Relaxed structures from a DFT study of Si on Hf's site near the interface of amorphous HfO2 on amorphous In3GaZn2O8

They can include metastable forms and reference structures, such as a clean host or a free molecule. Learned potentials proposed many of the starting structures, and made any amorphous part.

A periodic cell (Ga10Hf39In30O160SiZn20, charge +1, net moment 1 μB), relaxed in r2SCAN:
260
Lattice="11 0 0 0 11 0 0 0 26.6804" pbc="T T T"
O 4.366 5.756 0.305
In 1.74 9.248 0.263
O 5.08 0.019 0.5
Ga 0.834 4.085 0.744
O 3.501 8.271 0.702
In 9.626 1.833 0.945
O 10.504 5.392 0.898
Zn 5.071 1.879 1.085
O 0.427 7.769 1.107
O 7.018 5.299 1.405
Zn 6.906 7.387 1.413
O 8.856 7.344 1.538
O 7.421 9.674 1.465
In 9.611 9.391 1.788
O 0.585 2.608 1.909
In 4.873 9.516 1.949
O 0.698 10.207 1.895
In 1.885 0.952 1.957
O 1.947 5.061 1.97
In 3.666 6.515 2.089
Zn 7.219 0.419 2.294
In 8.889 5.27 2.336
O 3.57 2.159 2.418
Zn 5.935 4.125 2.444
Ga 0.742 6.459 2.41
O 9.233 0.41 2.478
O 6.438 2.279 2.498
O 5.394 7.614 2.75
O 9.147 3.203 2.764
O 3.125 10.412 2.917
Zn 3.026 3.808 3.28
O 2.128 7.352 3.284
O 4.604 5.027 3.449
O 5.775 10.713 3.546
O 10.502 5.94 3.661
In 1.535 9.257 3.705
Zn 4.224 0.857 3.834
O 10.254 9.082 3.889
Zn 7.749 2.444 3.967
In 10.988 3.367 3.991
O 7.884 5.622 4.239
O 0.675 1.267 4.276
In 9.932 0.118 4.518
In 5.757 6.579 4.661
In 9.23 7.375 4.687
O 1.849 3.953 4.772
O 7.995 0.692 4.944
O 7.272 8.095 4.889
In 6.625 9.945 5.328
O 3.476 1.327 5.495
O 9.775 3.642 5.646
O 7.032 3.098 5.678
O 3.821 6.907 5.683
O 1.836 9.308 5.768
Ga 8.073 4.65 5.858
In 1.519 1.128 6.24
In 2.583 5.261 6.213
O 6.3 5.509 6.368
O 4.735 9.699 6.354
O 10.635 0.024 6.532
Ga 3.337 8.461 6.536
O 9.886 7.911 6.582
Ga 4.249 0.408 6.906
Zn 5.48 3.595 6.877
In 7.623 1.442 6.952
Zn 0.301 9.157 6.984
O 7.452 10.366 7.215
O 5.556 1.577 7.418
O 3.801 4.237 7.503
O 8.796 5.284 7.469
O 0.99 5.5 7.482
In 10.546 3.954 7.683
O 2.726 0.294 7.915
O 0.826 2.233 7.94
Ga 9.135 7.015 7.965
O 9.055 2.318 8.117
Zn 6.318 6.053 8.178
O 2.807 8.077 8.273
In 10.287 0.564 8.578
O 6.301 4.088 8.838
O 7.514 7.527 8.765
O 0.478 9.745 8.874
Zn 1.442 6.685 8.982
In 7.011 9.648 9.085
Zn 2.127 1.907 9.338
O 10.395 6.978 9.319
Zn 5.403 1.321 9.415
In 2.625 9.786 9.527
In 4.254 4.465 9.557
O 4.99 10.387 9.595
O 9.028 10.013 9.743
O 7.263 1.246 9.762
In 7.976 3.353 9.806
O 10.005 4.229 9.847
O 5.216 6.431 9.833
O 3.958 2.442 9.89
Ga 10.493 8.767 10.244
O 2.583 5.606 10.286
O 10.396 1.172 10.549
O 2.279 0.453 10.741
O 1.311 7.989 10.731
Ga 9.763 5.866 10.859
In 6.971 7.042 10.985
In 3.688 7.184 11.119
O 6.672 9.094 11.185
In 8.491 0.536 11.271
O 1.633 2.953 11.271
O 7.96 5.233 11.275
O 9.138 7.63 11.329
In 10.579 2.997 11.607
O 3.548 9.163 11.558
Ga 5.157 10.117 11.558
Zn 0.737 0.359 11.861
In 3.541 1.91 11.921
O 8.477 2.666 11.861
O 4.007 4.059 12.149
O 10.775 9.667 12.091
O 5.429 0.901 12.245
In 1.964 4.773 12.209
O 10.729 5.133 12.333
O 5.383 6.785 12.54
In 1.249 8.264 12.807
Zn 8.033 4.143 13.011
In 9.097 8.779 13.063
O 8.082 10.7 13.104
O 10.825 1.516 13.197
Ga 4.99 5.125 13.226
O 2.602 6.59 13.164
O 2.643 0.941 13.568
O 5.213 9.847 13.647
O 6.371 4.121 13.853
O 10.639 7.386 13.875
Zn 5.846 8.046 13.994
O 1.139 3.885 14.107
O 7.702 7.735 14.094
Hf 6.333 0.459 14.197
Zn 3.384 10.301 14.299
Zn 9.733 0.717 14.632
Hf 10.884 5.504 14.605
O 2.192 8.767 14.633
Hf 1.259 1.959 14.7
O 9.089 4.379 14.908
O 4.271 5.324 14.974
O 5.158 1.968 15.15
Hf 3.106 7.052 15.334
O 0.443 10.88 15.325
O 8.019 0.701 15.377
Zn 8.486 7.094 15.634
O 4.887 7.984 15.692
Hf 5.541 3.892 15.761
O 1.507 5.938 15.823
O 10.684 1.946 16.004
O 5.826 10.757 16.113
O 2.572 2.373 16.2
O 6.998 5.443 16.297
O 10.042 6.269 16.304
O 3.091 10.68 16.255
O 7.373 2.986 16.437
Si 8.293 4.337 16.375
Hf 1.327 9.746 16.744
Hf 4.266 1.147 16.881
O 7.604 8.023 17.085
Hf 5.778 9.026 17.196
Hf 7.805 1.015 17.345
O 2.47 7.899 17.255
O 4.514 3.573 17.427
O 0.283 4.226 17.526
O 10.807 8.403 17.465
Hf 0.664 6.476 17.668
O 9.47 10.738 17.655
Hf 2.078 3.399 17.866
O 8.688 4.713 17.897
O 5.921 1.347 18.258
O 9.121 2.079 18.388
Hf 7 6.166 18.37
O 5.317 7.424 18.431
Hf 9.042 8.892 18.389
O 4.484 9.983 18.5
O 7.211 10.113 18.52
O 1.29 10.729 18.486
O 3.348 1.871 18.663
O 2.255 5.256 18.741
O 0.863 2.221 19.071
Hf 10.108 3.728 19.235
Hf 10.463 0.645 19.251
O 6.062 4.815 19.305
Hf 5.219 3.027 19.45
O 10.682 5.936 19.444
Hf 3.604 8.218 19.421
O 8.323 7.203 19.479
O 1.515 7.775 19.745
O 9.983 9.545 20.039
Hf 2.49 0.725 20.115
Hf 5.932 10.793 20.059
O 6.807 2.394 20.478
O 8.67 4.524 20.5
Hf 1.551 5.811 20.631
O 4.508 1.093 20.724
O 9.828 2.027 20.717
O 3.673 6.657 20.68
O 2.723 9.763 20.744
O 5.09 9.108 20.879
O 0.626 0.24 21.006
O 0.447 4.073 20.985
O 4.283 3.743 21.115
Hf 9.331 6.304 21.103
Hf 0.709 9.116 21.211
O 7.343 10.667 21.41
O 2.297 1.997 21.713
Hf 7.597 3.466 21.907
O 0.124 7.001 21.855
Hf 0.303 2.223 22.081
O 8.094 7.595 22.068
Hf 4.439 5.521 22.222
O 6.456 5.177 22.336
O 2.289 5.649 22.515
Hf 4.171 2.188 22.65
Hf 3.932 9.16 22.598
Hf 8.248 9.51 22.656
O 1.991 8.583 22.812
O 10.265 9.404 22.803
O 8.902 5.291 22.966
O 4.194 0.067 23.1
O 6.234 2.377 23.19
O 4.858 7.389 23.249
O 8.952 2.602 23.255
O 4.073 4.076 23.618
O 0.602 0.709 23.715
O 0.462 3.304 23.815
Hf 7.299 6.563 23.758
Hf 1.377 6.876 23.81
O 7.316 8.625 24.245
O 8.637 10.908 24.238
Hf 7.55 1.707 24.629
O 3.235 1.869 24.557
Hf 9.729 4.238 24.55
Hf 10.533 10.267 24.695
O 3.792 9.213 24.831
O 6.15 0.196 24.895
O 10.973 5.918 24.894
O 5.799 5.806 24.974
O 2.841 6.319 25.021
O 0.609 8.513 25.232
Hf 4.144 0.141 25.253
Hf 1.181 1.917 25.255
O 8.037 3.509 25.45
O 8.483 6.199 25.4
Hf 3.859 4.323 25.591
Hf 4.53 7.391 25.571
Hf 7.304 9.907 26.062
O 10.867 0.58 26.203
O 10.597 3.129 26.187
O 9.307 9.152 26.208
O 2.172 3.525 26.282
Zn 6.755 4.664 26.291
Hf 10.056 7.12 26.342
O 5.286 3.16 26.36
O 2.4 0.311 26.494
O 6.076 8.296 26.541
O 7.952 0.967 26.604

A periodic cell (Ga10Hf39In30O160SiZn20, charge +2), relaxed in r2SCAN:
260
Lattice="11 0 0 0 11 0 0 0 26.6804" pbc="T T T"
O 4.368 5.772 0.317
In 1.736 9.259 0.272
O 5.107 0.01 0.492
Ga 0.827 4.095 0.742
O 3.5 8.282 0.709
In 9.63 1.838 0.946
O 10.497 5.401 0.897
Zn 5.089 1.871 1.086
O 0.42 7.781 1.112
O 7.024 5.294 1.399
Zn 6.901 7.378 1.414
O 8.85 7.354 1.544
O 7.421 9.699 1.477
In 9.609 9.397 1.794
O 0.582 2.612 1.902
O 0.694 10.218 1.899
In 1.886 0.96 1.954
O 1.944 5.07 1.966
In 4.877 9.519 1.957
In 3.663 6.524 2.103
In 8.889 5.272 2.34
Zn 7.224 0.416 2.356
O 3.576 2.159 2.413
Zn 5.931 4.122 2.43
Ga 0.738 6.466 2.412
O 9.237 0.417 2.479
O 6.44 2.274 2.507
O 9.15 3.206 2.766
O 5.398 7.615 2.756
O 3.124 10.416 2.913
Zn 3.024 3.811 3.266
O 2.121 7.358 3.29
O 4.606 5.025 3.445
O 5.762 10.706 3.568
O 10.5 5.939 3.664
In 1.534 9.265 3.707
Zn 4.216 0.863 3.836
O 10.252 9.079 3.895
Zn 7.755 2.456 3.97
In 10.985 3.362 3.994
O 7.883 5.609 4.246
O 0.672 1.262 4.28
In 9.929 0.115 4.517
In 5.758 6.562 4.665
In 9.23 7.369 4.693
O 1.848 3.949 4.758
O 7.986 0.678 4.934
O 7.271 8.078 4.904
In 6.619 9.925 5.337
O 3.465 1.309 5.505
O 7.026 3.085 5.682
O 9.765 3.612 5.654
O 3.814 6.888 5.681
O 1.839 9.313 5.774
Ga 8.07 4.637 5.863
In 1.509 1.093 6.241
In 2.574 5.243 6.208
O 6.299 5.491 6.375
O 4.736 9.676 6.372
O 10.623 0.001 6.534
Ga 3.333 8.441 6.534
O 9.891 7.88 6.595
Ga 4.245 0.388 6.904
In 7.622 1.427 6.935
Zn 5.476 3.577 6.875
Zn 0.298 9.138 6.982
O 7.455 10.351 7.222
O 5.556 1.553 7.42
O 3.796 4.216 7.496
O 8.792 5.253 7.483
O 0.987 5.449 7.493
In 10.53 3.915 7.694
O 2.73 0.272 7.93
O 0.807 2.191 7.952
Ga 9.148 6.978 7.977
O 9.033 2.282 8.142
Zn 6.33 6.02 8.187
O 2.799 8.046 8.27
In 10.268 0.535 8.579
O 7.524 7.491 8.783
O 6.295 4.06 8.86
O 0.47 9.726 8.88
Zn 1.445 6.642 8.98
In 7.008 9.605 9.078
Zn 2.142 1.854 9.306
O 10.409 6.932 9.334
Zn 5.4 1.289 9.401
In 4.24 4.456 9.54
In 2.62 9.746 9.531
O 4.987 10.349 9.607
O 9.025 9.967 9.745
O 7.248 1.198 9.81
In 7.952 3.298 9.85
O 5.208 6.417 9.833
O 3.952 2.424 9.87
O 9.982 4.178 9.871
Ga 10.487 8.724 10.234
O 2.57 5.572 10.312
O 10.373 1.13 10.567
O 1.339 7.994 10.717
O 2.288 0.419 10.752
Ga 9.749 5.804 10.881
In 6.966 6.997 10.995
In 3.679 7.161 11.127
O 6.695 9.075 11.205
In 8.479 0.446 11.289
O 1.622 2.905 11.321
O 7.945 5.175 11.329
O 9.135 7.57 11.317
In 10.562 2.953 11.628
O 3.568 9.139 11.615
Ga 5.17 10.091 11.55
Zn 0.707 0.296 11.799
In 3.544 1.909 11.884
O 8.468 2.59 11.917
O 10.753 9.618 12.114
O 5.43 0.89 12.238
O 3.99 4.033 12.179
In 1.949 4.732 12.248
O 10.724 5.065 12.36
O 5.372 6.756 12.537
In 1.226 8.21 12.793
Zn 8.022 4.069 13.078
In 9.095 8.628 13.092
O 10.831 1.461 13.233
Ga 4.999 5.098 13.233
O 2.588 6.571 13.171
O 8.184 10.599 13.168
O 2.713 0.942 13.579
O 5.271 9.86 13.679
O 6.328 4.027 13.88
O 10.649 7.296 13.863
Zn 5.864 8.03 13.983
O 7.683 7.555 14.068
Hf 6.283 0.549 14.18
O 1.1 3.773 14.172
Zn 3.429 10.219 14.266
Zn 9.655 0.49 14.425
O 2.122 8.797 14.619
Hf 1.327 1.803 14.652
Hf 10.867 5.42 14.658
O 9.077 4.243 14.985
O 4.28 5.379 14.972
O 7.996 0.963 15.209
O 5.066 1.956 15.194
Hf 3.074 7.065 15.312
O 0.358 0.106 15.474
Zn 8.357 6.828 15.646
O 4.85 8.032 15.658
Hf 5.506 3.934 15.803
O 1.524 5.902 15.818
O 3.124 10.65 16.201
O 5.996 10.816 16.167
O 2.407 2.255 16.285
O 7.042 5.339 16.33
O 10.064 6.27 16.308
Si 8.389 4.005 16.518
O 7.107 2.955 16.666
Hf 1.319 9.77 16.723
O 9.423 2.474 16.836
Hf 4.228 1.123 16.932
O 7.601 7.993 17.044
Hf 7.69 0.956 17.195
O 2.426 7.918 17.211
Hf 5.774 8.991 17.187
O 4.367 3.589 17.41
O 10.796 8.463 17.419
O 0.334 4.275 17.558
Hf 0.674 6.506 17.648
O 9.406 10.826 17.655
Hf 2.134 3.441 17.894
O 8.699 4.719 17.958
O 5.892 1.316 18.302
O 9.195 2.218 18.281
Hf 7.056 6.133 18.341
O 5.32 7.436 18.424
Hf 9.019 8.905 18.356
O 4.47 10.001 18.46
O 7.194 10.071 18.507
O 1.314 10.748 18.469
O 3.365 1.879 18.705
O 2.277 5.317 18.767
O 0.891 2.244 19.062
Hf 10.518 0.625 19.238
Hf 10.212 3.841 19.303
O 6.029 4.832 19.255
Hf 3.632 8.244 19.444
Hf 5.226 3.043 19.457
O 10.71 5.976 19.462
O 8.355 7.235 19.456
O 1.536 7.819 19.749
O 10.021 9.571 19.979
Hf 5.931 10.804 20.042
Hf 2.504 0.761 20.161
O 6.839 2.456 20.452
O 8.698 4.573 20.528
O 9.821 2.05 20.586
Hf 1.577 5.868 20.641
O 3.679 6.692 20.71
O 4.523 1.109 20.754
O 2.723 9.799 20.762
O 5.08 9.125 20.864
O 0.613 0.265 21.006
O 0.47 4.097 21.011
O 4.299 3.759 21.125
Hf 9.326 6.366 21.125
Hf 0.715 9.132 21.22
O 7.354 10.696 21.38
O 2.277 2.019 21.745
Hf 7.583 3.521 21.911
O 0.129 7.042 21.856
Hf 0.257 2.229 22.083
O 8.066 7.636 22.062
O 6.454 5.218 22.337
Hf 4.437 5.542 22.251
O 2.29 5.676 22.53
Hf 3.932 9.175 22.614
Hf 4.174 2.206 22.667
Hf 8.231 9.547 22.658
O 1.992 8.606 22.822
O 10.249 9.428 22.785
O 8.899 5.346 22.979
O 4.195 0.08 23.109
O 6.244 2.399 23.171
O 8.994 2.626 23.185
O 4.871 7.412 23.257
O 4.075 4.09 23.634
O 0.582 0.732 23.702
O 0.474 3.318 23.801
Hf 7.286 6.604 23.774
Hf 1.381 6.9 23.834
O 7.306 8.664 24.25
O 8.646 10.94 24.218
Hf 9.747 4.258 24.531
Hf 7.564 1.715 24.606
O 3.236 1.879 24.565
Hf 10.528 10.279 24.695
O 3.794 9.225 24.836
O 6.154 0.23 24.888
O 10.968 5.936 24.898
O 5.793 5.82 24.979
O 2.842 6.338 25.034
Hf 1.184 1.931 25.249
O 0.605 8.53 25.233
Hf 4.146 0.152 25.261
O 8.033 3.537 25.38
O 8.467 6.236 25.412
Hf 3.862 4.338 25.611
Hf 4.53 7.408 25.592
Hf 7.292 9.94 26.083
O 10.877 0.588 26.196
O 10.59 3.14 26.174
O 9.298 9.176 26.207
O 2.165 3.539 26.279
Zn 6.769 4.67 26.279
Hf 10.043 7.136 26.35
O 5.288 3.177 26.379
O 2.408 0.32 26.499
O 7.965 0.999 26.579
O 6.081 8.308 26.552

A periodic cell (Ga10Hf39In30O160SiZn20, charge +2), relaxed in r2SCAN:
260
Lattice="11 0 0 0 11 0 0 0 26.6804" pbc="T T T"
O 4.397 5.721 0.31
In 1.759 9.219 0.28
O 5.107 10.978 0.491
Ga 0.842 4.061 0.742
O 3.526 8.243 0.704
In 9.634 1.81 0.944
O 10.505 5.359 0.893
Zn 5.084 1.838 1.087
O 0.444 7.734 1.103
O 7.034 5.266 1.397
Zn 6.915 7.352 1.415
O 8.866 7.32 1.524
O 7.441 9.663 1.467
In 9.625 9.37 1.791
O 0.586 2.583 1.901
O 0.713 10.174 1.905
In 1.885 0.928 1.977
O 1.954 5.035 1.972
In 4.883 9.493 1.959
In 3.678 6.487 2.086
Zn 7.235 0.388 2.335
In 8.898 5.253 2.341
O 3.576 2.133 2.417
Zn 5.936 4.101 2.437
Ga 0.758 6.438 2.418
O 9.249 0.391 2.481
O 6.447 2.252 2.495
O 5.409 7.589 2.749
O 9.155 3.187 2.769
O 3.134 10.386 2.928
Zn 3.033 3.781 3.289
O 2.145 7.328 3.29
O 4.609 5.005 3.453
O 5.779 10.685 3.562
O 10.51 5.925 3.663
In 1.552 9.229 3.731
Zn 4.231 0.837 3.838
O 10.265 9.067 3.894
Zn 7.753 2.435 3.964
In 10.984 3.364 3.991
O 7.89 5.622 4.237
O 0.678 1.267 4.278
In 9.942 0.105 4.525
In 5.756 6.571 4.662
In 9.235 7.367 4.693
O 1.85 3.93 4.782
O 8 0.678 4.94
O 7.272 8.082 4.912
In 6.623 9.93 5.352
O 3.475 1.326 5.491
O 7.032 3.096 5.667
O 9.777 3.655 5.655
O 3.829 6.907 5.717
O 1.839 9.272 5.796
Ga 8.071 4.65 5.855
In 1.516 1.19 6.246
In 2.575 5.264 6.207
O 6.294 5.496 6.363
O 4.734 9.704 6.391
O 10.648 0.046 6.544
O 9.878 7.943 6.581
Ga 3.345 8.456 6.579
Ga 4.24 0.421 6.911
In 7.615 1.446 6.939
Zn 5.469 3.598 6.861
Zn 0.298 9.181 7
O 7.456 10.377 7.228
O 5.55 1.586 7.426
O 3.781 4.218 7.492
O 8.783 5.317 7.464
O 0.982 5.53 7.475
In 10.536 3.986 7.682
O 2.714 0.344 7.922
O 0.809 2.268 7.955
Ga 9.105 7.058 7.954
O 9.038 2.33 8.115
Zn 6.335 6.068 8.165
O 2.821 8.103 8.337
In 10.281 0.587 8.585
O 6.29 4.095 8.821
O 7.494 7.568 8.77
O 0.472 9.768 8.904
Zn 1.405 6.722 8.97
In 6.991 9.694 9.103
O 10.366 7.016 9.31
Zn 5.376 1.359 9.424
Zn 2.099 1.978 9.373
In 4.258 4.487 9.53
In 2.611 9.865 9.523
O 4.954 10.421 9.614
O 7.238 1.233 9.77
In 7.966 3.352 9.772
O 9.992 4.251 9.847
O 5.214 6.455 9.801
O 9.017 10.032 9.763
O 3.941 2.478 9.926
O 2.585 5.641 10.253
Ga 10.469 8.791 10.276
O 10.37 1.2 10.561
O 2.259 0.499 10.782
Ga 9.743 5.91 10.818
O 1.249 7.977 10.778
In 6.93 7.086 10.993
In 3.664 7.258 11.006
O 1.591 3 11.238
O 7.931 5.279 11.194
O 6.633 9.138 11.213
In 8.473 0.546 11.28
O 9.116 7.659 11.349
In 10.548 3.034 11.611
O 3.493 9.199 11.563
Ga 5.108 10.166 11.57
O 8.442 2.703 11.848
Zn 0.7 0.38 11.869
In 3.496 1.963 11.965
In 1.961 4.824 12.149
O 3.975 4.089 12.176
O 10.735 9.693 12.156
O 5.391 0.946 12.273
O 10.762 5.234 12.287
O 5.266 6.822 12.514
In 1.226 8.306 12.838
Zn 7.902 4.235 12.879
In 9.04 8.75 13.12
O 8.096 10.728 13.139
O 10.784 1.534 13.204
Ga 4.878 5.187 13.285
O 2.486 6.602 13.259
O 2.553 1.084 13.647
O 5.142 9.902 13.645
O 6.343 4.291 13.901
O 10.581 7.452 13.982
O 7.612 7.643 14.05
Zn 5.773 8.095 13.952
O 1.139 3.952 14.054
Hf 6.297 0.489 14.22
Zn 3.318 10.398 14.316
Zn 9.659 0.641 14.542
Hf 10.909 5.552 14.467
O 9.03 4.632 14.598
O 2.136 8.838 14.687
Hf 1.111 2.027 14.775
O 4.197 5.331 15.043
O 5.22 2.028 15.166
O 8.006 0.594 15.444
Hf 3.069 7.072 15.355
O 0.382 0.089 15.461
Zn 8.035 6.705 15.615
O 10.194 2.599 15.677
O 4.845 8.021 15.679
Hf 5.67 4.019 15.834
O 1.35 6.085 15.839
Si 9.002 3.629 15.935
O 5.739 10.759 16.082
O 2.449 2.375 16.26
O 7.556 3.002 16.311
O 3.063 10.725 16.278
O 6.69 5.599 16.534
O 9.822 5.98 16.607
Hf 1.293 9.795 16.688
Hf 4.285 1.2 16.843
O 7.577 8.068 17.029
O 9.134 4.794 17.184
Hf 5.753 9.068 17.17
O 2.526 7.891 17.312
Hf 7.86 1.003 17.386
O 4.495 3.547 17.415
O 10.816 8.31 17.353
O 0.484 4.248 17.64
O 9.52 10.73 17.672
Hf 0.821 6.477 17.799
Hf 2.252 3.416 17.954
O 5.972 1.384 18.186
O 9.233 2.135 18.331
Hf 9.069 8.836 18.3
Hf 6.828 6.26 18.413
O 5.27 7.48 18.474
O 4.49 9.994 18.529
O 7.232 10.134 18.492
O 1.303 10.678 18.496
O 3.427 1.828 18.686
O 2.389 5.331 18.806
O 0.962 2.167 19.095
Hf 10.514 0.593 19.27
Hf 10.305 3.683 19.304
O 6.114 4.755 19.312
O 8.376 7.159 19.394
Hf 3.556 8.235 19.413
Hf 5.273 2.971 19.47
O 10.722 5.868 19.468
O 1.483 7.732 19.718
O 10.017 9.486 19.986
Hf 2.531 0.685 20.115
Hf 5.97 10.754 20.078
O 8.71 4.475 20.369
O 6.874 2.335 20.451
O 4.561 1.072 20.733
O 9.897 2.008 20.711
Hf 1.598 5.802 20.705
O 2.731 9.717 20.742
O 3.669 6.721 20.757
O 5.133 9.108 20.906
O 0.651 0.187 21.021
O 0.551 4.016 20.994
O 4.301 3.72 21.107
Hf 9.337 6.266 21.061
Hf 0.701 9.079 21.22
O 7.412 10.645 21.395
O 2.335 1.935 21.724
Hf 7.663 3.436 21.876
O 0.133 6.952 21.851
O 8.109 7.556 22.032
Hf 0.348 2.143 22.124
Hf 4.473 5.49 22.235
O 6.49 5.141 22.3
O 2.321 5.608 22.564
Hf 3.956 9.106 22.602
Hf 4.208 2.152 22.66
Hf 8.268 9.467 22.651
O 2.005 8.537 22.805
O 10.284 9.365 22.799
O 8.931 5.216 22.892
O 4.204 0.024 23.096
O 6.283 2.352 23.143
O 8.998 2.556 23.23
O 4.908 7.347 23.263
O 4.12 4.043 23.625
O 0.629 0.668 23.725
Hf 7.314 6.527 23.739
O 0.503 3.264 23.817
Hf 1.406 6.854 23.851
O 7.337 8.582 24.234
O 8.66 10.868 24.227
Hf 9.756 4.208 24.535
Hf 7.58 1.67 24.603
O 3.265 1.839 24.561
Hf 10.546 10.229 24.709
O 3.818 9.167 24.825
O 6.168 0.173 24.88
O 0.001 5.875 24.9
O 5.835 5.768 24.973
O 2.868 6.291 25.045
Hf 4.161 0.099 25.25
O 0.628 8.479 25.238
Hf 1.208 1.88 25.275
O 8.525 6.153 25.345
O 8.052 3.482 25.406
Hf 3.879 4.288 25.6
Hf 4.569 7.356 25.579
Hf 7.319 9.891 26.067
O 10.884 0.541 26.207
O 10.608 3.095 26.174
O 9.32 9.121 26.204
O 2.187 3.494 26.288
Zn 6.776 4.612 26.289
Hf 10.068 7.086 26.345
O 5.303 3.128 26.368
O 2.419 0.278 26.494
O 6.106 8.268 26.542
O 7.979 0.946 26.578
